According to r²SCAN, CrNaH4 (P21/c) has a magnetic moment of 0.0 μ_B/atom.

At the r²SCAN level, CuCaAs2 (P4/nmm) shows an enthalpy of formation of -0.7 eV/atom.

At the diffusion Monte Carlo on cohesion (with LDA's fixed nodes) level, Cs2K2OI2 (I4/mmm) shows a cohesive energy E_coh from diffusion quantum Monte Carlo of 2.79 eV/atom.

According to HSE06, BaAlSiH (P3m1) has a theoretical min. direct gap of 1.63 eV.

According to r²SCAN, Sn3Ir2RhZr3 (P-62m) has a ρ of 10.78 g/cm^3, an energy above the convex hull of competing phases of 10 meV per atom, a cohesive energy of 6.00 eV/atom and a density of states at the Fermi energy of 0.18 per eV per atom.

At the r²SCAN level, VTiO3 (R-3) shows a volume per atom of 10 A^3/atom.

At the PBE level, MnSi (Pm-3m) shows a theoretical bandgap of 0.0 eV. As measured, MnSi (P213) has a band gap of 0 eV (a metal, no gap).

At the r2SCAN+U level, LiSrCrF6 (P-31c) shows a volume per atom of 13 A^3/atom.

According to r2SCAN+U, AgMnF3 (C2/m) has an enthalpy of formation of -2.2 eV/atom.

According to PBE, LuO2H (P63/mmc) has an enthalpy of formation of -2.5 eV/atom.

At the r²SCAN level, NbBeSi (P4/nmm) shows a magnetic moment of 0.0 μ_B/atom.

At the r²SCAN level, Cs4CoO2I (Immm) shows an enthalpy of formation of -1.2 eV/atom.

According to PBE, Ta2HfLaN5 (Cmcm) has a magnetic moment of 0.0 μ_B/atom.

According to r²SCAN, AlZn2NaS4 (I-42m) has an enthalpy of formation of -1.1 eV/atom.

At the PBE level, YIr2B (P6222) shows a theoretical bandgap of 0.0 eV.

At the r²SCAN level, NiMgTe (F-43m) shows a volume per atom of 19 A^3/atom.